gas-phase abstraction Rh(Me-amd)(CO)₂ + NH₂ → Rh(CH₃NC(CH₃)NCH₂)(CO)₂ + NH₃, Me-amd: N,N'-dimethylacetamidinate | transition-state theory with Eckart tunneling on ωB97M-V//ωB97X-D3(BJ) (remark: not checked against measurements; overstated, as the saddle lies below the reactants) | log10 of the rate constant in cm³ molecule⁻¹ s⁻¹ (100 °C, high-pressure limit) -13.5 | log10 of the rate constant in cm³ molecule⁻¹ s⁻¹ (200 °C, high-pressure limit) -13.7 | log10 of the rate constant in cm³ molecule⁻¹ s⁻¹ (300 °C, high-pressure limit) -13.7 | log10 of the rate constant in cm³ molecule⁻¹ s⁻¹ (400 °C, high-pressure limit) -13.8
the gas-phase abstraction Ru(CH2CHCHCH2)(PhEt) + O → Ru(cyclo[C(CH2CH2)CHCHCHCHCH])(CH2CHCHCH2) + OH, PhEt: ethylbenzene | transition-state theory with Eckart tunneling on r2SCAN-D4//ωB97X-D3(BJ) (ωB97X-V for some structures) (remark: not checked against measurements; in ωB97M-V at 300 °C it's limited by collisions, so only an upper bound; overstated, as the saddle lies below the reactants; the pair may be trapped as a complex) | log10 of the rate constant in cm³ molecule⁻¹ s⁻¹ (100 °C, high-pressure limit) -9.2 | log10 of the rate constant in cm³ molecule⁻¹ s⁻¹ (200 °C, high-pressure limit) -9.2 | log10 of the rate constant in cm³ molecule⁻¹ s⁻¹ (300 °C, high-pressure limit) -9.2 | log10 of the rate constant in cm³ molecule⁻¹ s⁻¹ (400 °C, high-pressure limit) -9.1
bimolecular gas-phase insertion step SiF₂ + VOCl₃ → VO(SiClF₂)Cl₂ | transition-state theory with Eckart tunneling on r2SCAN-D4//ωB97X-D3(BJ) (remark: the same calculation in ωB97M-V missed its lab check on rates; may be far slower at low pressure) | log10 of the rate constant in cm³ molecule⁻¹ s⁻¹ (100 °C, high-pressure limit) -14.5 | log10 of the rate constant in cm³ molecule⁻¹ s⁻¹ (200 °C, high-pressure limit) -14.4 | log10 of the rate constant in cm³ molecule⁻¹ s⁻¹ (300 °C, high-pressure limit) -14.3 | log10 of the rate constant in cm³ molecule⁻¹ s⁻¹ (400 °C, high-pressure limit) -14.3
the gas-phase protolysis PtH(CH3)2Cp + H2 → PtH2(CH3)Cp + CH4 | transition-state theory with Eckart tunneling on ωB97M-V//ωB97X-D3(BJ) (remark: this method missed its lab check on rates; part of the path wasn't followed, so the barrier may be higher) | log10 of the rate constant in cm³ molecule⁻¹ s⁻¹ (100 °C, high-pressure limit) -39.7 | log10 of the rate constant in cm³ molecule⁻¹ s⁻¹ (200 °C, high-pressure limit) -33.9 | log10 of the rate constant in cm³ molecule⁻¹ s⁻¹ (300 °C, high-pressure limit) -30.0 | log10 of the rate constant in cm³ molecule⁻¹ s⁻¹ (400 °C, high-pressure limit) -27.4
gas-phase abstraction Rh(EtCp)(CO)2 + Cl → Rh(cyclo[C(CH2CH2)CHCHCHCH])(CO)2 + HCl | transition-state theory with Eckart tunneling on PW6B95-D3(BJ)//ωB97X-D3(BJ) (remark: not checked against measurements; the pair may be trapped as a complex) | log10 of the rate constant in cm³ molecule⁻¹ s⁻¹ (100 °C, high-pressure limit) -9.7 | log10 of the rate constant in cm³ molecule⁻¹ s⁻¹ (200 °C, high-pressure limit) -10.1 | log10 of the rate constant in cm³ molecule⁻¹ s⁻¹ (300 °C, high-pressure limit) -10.4 | log10 of the rate constant in cm³ molecule⁻¹ s⁻¹ (400 °C, high-pressure limit) -10.6
the gas-phase protolysis Mo(OH)2Cl2 + H2O → Mo(OH)3Cl + HCl | transition-state theory with Eckart tunneling on ωB97M-V//ωB97X-D3(BJ) (remark: this method missed its lab check on rates; overstated, as the saddle lies below the reactants) | log10 of the rate constant in cm³ molecule⁻¹ s⁻¹ (100 °C, high-pressure limit) -13.7 | log10 of the rate constant in cm³ molecule⁻¹ s⁻¹ (200 °C, high-pressure limit) -13.4 | log10 of the rate constant in cm³ molecule⁻¹ s⁻¹ (300 °C, high-pressure limit) -13.4 | log10 of the rate constant in cm³ molecule⁻¹ s⁻¹ (400 °C, high-pressure limit) -13.4
the gas-phase protolysis MoO2BrI + HI → MoO2I2 + HBr | transition-state theory with Eckart tunneling on PBE0-D3(BJ)//ωB97X-D3(BJ) (remark: the same calculation in ωB97M-V missed its lab check on rates) | log10 of the rate constant in cm³ molecule⁻¹ s⁻¹ (100 °C, high-pressure limit) -20.0 | log10 of the rate constant in cm³ molecule⁻¹ s⁻¹ (200 °C, high-pressure limit) -18.6 | log10 of the rate constant in cm³ molecule⁻¹ s⁻¹ (300 °C, high-pressure limit) -17.7 | log10 of the rate constant in cm³ molecule⁻¹ s⁻¹ (400 °C, high-pressure limit) -17.1
gas-phase ligand-exchange reaction MoO₂Cl₂ + SiF₄ → MoO₂ClF + SiClF₃ | transition-state theory with Eckart tunneling on PW6B95-D3(BJ)//ωB97X-D3(BJ) (remark: not checked against measurements) | log10 of the rate constant in cm³ molecule⁻¹ s⁻¹ (100 °C, high-pressure limit) -29.0 | log10 of the rate constant in cm³ molecule⁻¹ s⁻¹ (200 °C, high-pressure limit) -26.0 | log10 of the rate constant in cm³ molecule⁻¹ s⁻¹ (300 °C, high-pressure limit) -24.0 | log10 of the rate constant in cm³ molecule⁻¹ s⁻¹ (400 °C, high-pressure limit) -22.5